Simulation summary

formula; system; functional; remark; result
Mg_Al substitutional defect in an Ru(0001)/amorphous Al2O3/Ru(0001) metal-insulator-metal stack; at interface 1, 2.4 Å away from the last atomic plane of the electrode, bonded to 3×O and 2×Ru, 10.5×10¹³ cm⁻²; PBEsol; "one site in one model; not checked against measurements"; formation energy at the electrode's Fermi level (against hcp Mg and fcc Al) 0.80 eV
H_i in a supercell of a-Al2O3 between TiN(001) electrode slabs with an added 5.2 O per nm²; 8.4 Å from the outer electrode plane, interface 1, amorphous Al2O3 region, 8.6×10¹³ per cm²; r2SCAN; "one site in one model; a lone defect's would differ; only one void was searched; not checked against measurements"; formation energy at the electrode's Fermi level (against H2 molecules) -0.17 eV